DFT results

Q: What does GGA-PBEsol give for Co6CuPd [Pmm2]?
A: The cell volume per atom is 11.1 A^3/atom.

Q: What does GGA-PBEsol give for Ti4MoIr3 [I4/mmm]?
A: The cell volume per atom is 14.6 A^3/atom.

Q: What does r²SCAN give for VPd5 [Cmmm]?
A: The cell volume per atom is 14.7 A^3/atom.

Q: What does HSE give for LiN3 [R-3m]?
A: The cell volume per atom is 11.2 A^3/atom.

Q: What does r²SCAN give for In2TiO3 [Pnma]?
A: The cell volume per atom is 17.8 A^3/atom.

Q: What does HSE give for Ra2MgF6 [I4/mmm]?
A: The cell volume per atom is 16.0 A^3/atom.

Task: estimate the PET-OMAD-S (machine-learned potential) result for ordered AlP0.5As0.5 [R-3m].
Answer: cell volume per atom 16.9 A^3/atom

Q: What does SevenNet-0 (machine-learned potential) give for LaY5Sn3N2 [Imm2]?
A: The cell volume per atom is 25.9 A^3/atom.

Task: estimate the GGA-PBEsol result for BeZnTe2 [Pna21].
Answer: cell volume per atom 24.8 A^3/atom

Task: estimate the GGA-PBEsol result for PbCuTe2 [P4/nmm].
Answer: cell volume per atom 27.6 A^3/atom

Task: estimate the PET-MAD-S 1.6 (machine-learned potential) result for Ca4Au5In [P4/mmm].
Answer: cell volume per atom 22.9 A^3/atom

Task: estimate the HSE result for Cs4RuO4 [I4/m] (remark: not the ground state).
Answer: cell volume per atom 25.2 A^3/atom